DFT results

We ran optB86b-vdW on a 3-layer stack of α-In2Se3-type Ga2Se3 (fourfold side down) in AbBcA BaAcB AbBcA stacking (registry given bottom first, anions in caps) (remark: not checked against measurements; rough, as the gap is nearly or fully closed; sensitive to the choice of valence shells) and found that its interlayer spacing between layers 1 and 2 from the bottom (nearest atomic planes) is 3.161 Å and its interlayer spacing between layers 2 and 3 from the bottom (nearest atomic planes) is 3.163 Å.

When a 4-layer stack of MoSi2N4 in AbBcBbA CaAbAaC AbBcBbA BcCaCcB stacking (registry given bottom first, anions in caps) is calculated with optB86b-vdW (remark: not checked against measurements), the interlayer spacing between layers 1 and 2 from the bottom (nearest atomic planes) is 2.985 Å, the interlayer spacing between layers 2 and 3 from the bottom (nearest atomic planes) is 2.984 Å and the interlayer spacing between layers 3 and 4 from the bottom (nearest atomic planes) is 2.986 Å.